Calculated properties

* monoclinic Al3 Ga3 La2 (No. 6): DFT-r2SCAN bandwidth of hyperbolic dispersion 0.00 eV, interband ε_2 averaged over 800–2500 nm 38
* Zr2Ir5Sn (Pbam): DFT-r2SCAN ρλ product along the least favorable axis 56.4 ×10⁻¹⁶ Ω m²
* orthorhombic O6 Sc4 Sr1 (No. 63): DFT-r2SCAN atomic volume 12.1 A^3/atom
* cubic F6 Mn1 Nb1 (No. 225): DFT-HSE06 calculated VBM–CBM gap 2.26 eV
* cubic RbCaF3 (rubidium calcium trifluoride) (No. 221): r²SCAN+SOC split-off energy Δ_so 0.031 eV, spin-orbit-induced spin splitting in the valence band 0.00 meV, valence-band spin-splitting strength α_v 0.00 eV Å, magnitude of the conduction-band spin splitting 0.00 meV, SOC-induced spin-splitting parameter α (conduction band) 0.00 eV Å
* rhombohedral Cr1 O7 Pa2 (No. 166): DFT-HSE06 calculated VBM–CBM gap 0.00 eV
* orthorhombic Pd4 Si3 Sr2 (No. 64): DFT-r2SCAN orbital-resolved DOS at E_F for Sr 4d (eV⁻¹ per Sr atom) 0.39, orbital-resolved DOS at E_F for Pd 4d (eV⁻¹ per Pd atom) 0.28, orbital-resolved DOS at E_F for Si 3p (eV⁻¹ per Si atom) 0.54
* hexagonal Al2 Ni3 Y1 (No. 191): DFT-r2SCAN electric field gradient (EFG) V_zz at aluminum nuclei -2.37 ×10²¹ V/m², electric field gradient asymmetry η at the aluminum nucleus 0.00, magnitude of e²qQ/h at the Al site 8.41 MHz, highest nuclear quadrupole resonance frequency of aluminum 2.52 MHz